Simulation summary

Q: What does DFT-r2SCAN give for orthorhombic Sc₃AlSi₂ (space group Immm) (+1.12% [100]/[010] shear strain)?
A: The mean distance to the closest neighbouring atom is 2.738 angstrom, the smallest first-neighbour distance of scandium is 2.759 angstrom and the longest Sc bond length in the first coordination shell is 3.216 angstrom.

Task: estimate the DFT-r2SCAN result for rhombohedral Sn₂STe (space group R3̄m) (at the lattice parameters of Pb₂STe).
Answer: mean distance to the closest neighbouring atom 3.100 angstrom and mean Sn-site bond distance (CN = 6) 3.128 angstrom

Q: What does DFT-r2SCAN give for antiperovskite Mn4N (space group Pm-3m) (+1.5% uniaxial strain along [001], other dimensions held)?
A: The mean distance to the closest neighbouring atom is 2.163 angstrom, the smallest first-neighbour distance of manganese is 1.992 angstrom and the longest Mn bond length in the first coordination shell is 2.838 angstrom.

Task: estimate the DFT-HSE06 result for Rb2ZnF4 (space group I4/mmm) (on the lattice of Rb2CdF4).
Answer: mean distance to the closest neighbouring atom 2.310 angstrom and mean Zn-site bond distance (CN = 6) 2.132 angstrom

Q: What does DFT-r2SCAN give for monoclinic Cu₂CdSiO₄ (space group C2/m) (at the lattice parameters of Cu₂ZnSiO₄)?
A: The mean distance to the closest neighbouring atom is 1.814 angstrom and the mean Cd-site bond distance (CN = 6) is 2.159 angstrom.

Task: estimate the r2SCAN+D3(BJ) result for trigonal W₃MoS₃Se₅ (space group P3m1) (+2% biaxial strain parallel to (0001), zero out-of-plane strain).
Answer: mean distance to the closest neighbouring atom 2.482 angstrom, smallest first-neighbour distance of selenium 2.527 angstrom and longest Se bond length in the first coordination shell 2.539 angstrom

Task: estimate the DFT-r2SCAN result for cubic RbTaF₆ (space group Fm3̄m) (+3% uniaxial deformation along [111], cell otherwise fixed).
Answer: mean distance to the closest neighbouring atom 2.027 angstrom, smallest first-neighbour distance of fluorine 1.908 angstrom and longest F bond length in the first coordination shell 1.908 angstrom

Task: estimate the DFT-PBEsol result for tetragonal InBi (space group P4/nmm) (+1.5% [100]/[001] shear strain).
Answer: mean distance to the closest neighbouring atom 3.119 angstrom, smallest first-neighbour distance of indium 3.119 angstrom and longest In bond length in the first coordination shell 3.849 angstrom

Task: estimate the DFT-r2SCAN result for orthorhombic MgZn₄SeTe₄ (space group Imm2) (at the lattice parameters of CdZn₄SeTe₄).
Answer: mean distance to the closest neighbouring atom 2.597 angstrom and mean Mg-site bond distance (CN = 4) 2.701 angstrom

Task: estimate the DFT-r2SCAN result for trigonal Pd₂Tl₃ (space group P3̄m1) (-2.4% biaxial strain parallel to (101̄0), zero out-of-plane strain).
Answer: mean distance to the closest neighbouring atom 2.767 angstrom, smallest first-neighbour distance of palladium 2.755 angstrom and longest Pd bond length in the first coordination shell 3.168 angstrom

Q: What does DFT-r2SCAN give for tetragonal Cs₂ZnF₅ (space group P4/mmm) (+2% biaxial strain parallel to (001), zero out-of-plane strain)?
A: The mean distance to the closest neighbouring atom is 2.229 angstrom, the smallest first-neighbour distance of cesium is 3.134 angstrom and the longest Cs bond length in the first coordination shell is 3.278 angstrom.

Task: estimate the HSE06+D3 result for O1-NiO2 (space group P-3m1) (+3.6% shear strain between [1-100] and [0001]).
Answer: mean distance to the closest neighbouring atom 1.846 angstrom, smallest first-neighbour distance of oxygen 1.846 angstrom and longest O bond length in the first coordination shell 1.847 angstrom

Q: What does DFT-r2SCAN give for rhombohedral Ta₂W₃Ti₂ (space group R3̄m) (at the lattice parameters of Ta₂W₃Mo₂)?
A: The mean distance to the closest neighbouring atom is 2.749 angstrom and the mean Ti-site bond distance (CN = 8) is 2.772 angstrom.

Task: estimate the DFT-r2SCAN result for TiNiGe (space group Pnma) (+2% uniaxial strain along [010], other dimensions held).
Answer: mean distance to the closest neighbouring atom 2.458 angstrom, smallest first-neighbour distance of germanium 2.373 angstrom and longest Ge bond length in the first coordination shell 2.705 angstrom

Q: What does DFT-r2SCAN give for Y2Pt3Si (space group R-3m) (on the lattice of Y2Rh3Si)?
A: The mean distance to the closest neighbouring atom is 2.640 angstrom and the mean Pt-site bond distance (CN = 12) is 2.871 angstrom.

Q: What does DFT-r2SCAN give for rhombohedral PbSnO₃ (space group R3̄) (at the lattice parameters of CdSnO₃)?
A: The mean distance to the closest neighbouring atom is 2.097 angstrom and the mean Pb-site bond distance (CN = 6) is 2.454 angstrom.

Task: estimate the DFT-r2SCAN result for tetragonal TaRh₂Al (space group P4/mmm) (at the lattice parameters of WRh₂Al).
Answer: mean distance to the closest neighbouring atom 2.598 angstrom and mean Ta-site bond distance (CN = 12) 2.783 angstrom

Q: What does DFT-r2SCAN give for orthorhombic WTi₂Si₆ (space group C222) (at the lattice parameters of WMo₂Si₆)?
A: The mean distance to the closest neighbouring atom is 2.546 angstrom and the mean Ti-site bond distance (CN = 10) is 2.617 angstrom.

Task: estimate the rVV10 result for monoclinic TiW₂O₈ (space group C2/m) (at the lattice parameters of ZrW₂O₈).
Answer: mean distance to the closest neighbouring atom 1.816 angstrom and mean Ti-site bond distance (CN = 6) 2.000 angstrom

Q: What does DFT-r2SCAN give for rhombohedral Ga₃AlP₂Sb₂ (space group R3m) (at the lattice parameters of Ga₃AlP₂As₂)?
A: The mean distance to the closest neighbouring atom is 2.364 angstrom and the mean Sb-site bond distance (CN = 4) is 2.489 angstrom.

Task: estimate the DFT-HSE06 result for orthorhombic RbTaO₃ (space group Cmmm) (at the lattice parameters of KTaO₃).
Answer: mean distance to the closest neighbouring atom 2.135 angstrom and mean Rb-site bond distance (CN = 12) 2.898 angstrom

Q: What does DFT-PBEsol give for Co2Fe (space group C2/c) (+2.4% uniaxial strain along [010], other dimensions held)?
A: The mean distance to the closest neighbouring atom is 2.435 angstrom, the smallest first-neighbour distance of cobalt is 2.434 angstrom and the longest Co bond length in the first coordination shell is 2.564 angstrom.

Q: What does DFT-r2SCAN give for B3 ZnO (+2.25% [001]/[110] shear strain)?
A: The mean distance to the closest neighbouring atom is 1.976 angstrom, the smallest first-neighbour distance of zinc is 1.976 angstrom and the longest Zn bond length in the first coordination shell is 1.977 angstrom.

Q: What does DFT-PBEsol give for orthorhombic InAg₂Bi (space group Pmmn) (remark: doubtful)?
A: The mean distance to the closest neighbouring atom is 2.864 angstrom and the b-axis lattice constant is 5.689 angstrom.

Q: What does DFT-r2SCAN give for monoclinic NaAuBaTeSe (space group P2) (-2.4% uniaxial deformation along [010], cell otherwise fixed)?
A: The mean distance to the closest neighbouring atom is 2.743 angstrom, the smallest first-neighbour distance of sodium is 2.996 angstrom and the longest Na bond length in the first coordination shell is 3.345 angstrom.

Task: estimate the DFT-r2SCAN result for cubic ZnPtSn (space group F4̄3m) (at the lattice parameters of MgPtSn).
Answer: mean distance to the closest neighbouring atom 2.727 angstrom and mean Zn-site bond distance (CN = 4) 2.727 angstrom

Q: What does DFT-HSE06 give for monoclinic Rb₂HfCl₂I₄ (space group C2/m) (+1% uniaxial deformation along [100], cell otherwise fixed)?
A: The mean distance to the closest neighbouring atom is 2.875 angstrom, the smallest first-neighbour distance of chlorine is 2.426 angstrom and the longest Cl bond length in the first coordination shell is 2.426 angstrom.

Q: What does DFT-r2SCAN give for tetragonal LuTaO₄ (space group I4₁/a) (at the lattice parameters of LuVO₄)?
A: The mean distance to the closest neighbouring atom is 1.925 angstrom and the mean Ta-site bond distance (CN = 4) is 1.867 angstrom.

Task: estimate the DFT-r2SCAN result for tetragonal LaGe₂ (space group I4₁/amd) (at the lattice parameters of LaSi₂).
Answer: mean distance to the closest neighbouring atom 2.612 angstrom and mean Ge-site bond distance (CN = 3) 2.407 angstrom

Q: What does DFT-HSE06 give for cubic Na₃BiS₄ (space group I4̄3m) (at the lattice parameters of Na₃SbS₄)?
A: The mean distance to the closest neighbouring atom is 2.629 angstrom and the mean Bi-site bond distance (CN = 4) is 2.430 angstrom.

Q: What does DFT-r2SCAN give for orthorhombic Mn₃HgS₃Te (space group Pmm2) (at the lattice parameters of Mg₃HgS₃Te)?
A: The mean distance to the closest neighbouring atom is 2.515 angstrom and the mean Mn-site bond distance (CN = 4) is 2.515 angstrom.

Task: estimate the DFT-r2SCAN result for tetragonal GeO₂ (space group I4̄m2) (remark: doubtful: two programs disagree under PBEsol).
Answer: mean distance to the closest neighbouring atom 1.742 angstrom and mean Ge-site bond distance (CN = 4) 1.744 angstrom